## orthorhombic TaRhCoPt in #47, [001] axis strained uniaxially by +1%
PBEsol results
magnetic moment: 0.2 μB/atom

## tetragonal Co₂AgCu in #119
HSEsol results
remark: doubtful: the cells may be in different spin or electronic states, so their differences needn't come from the stated change
magnetic moment: 1.0 μB/atom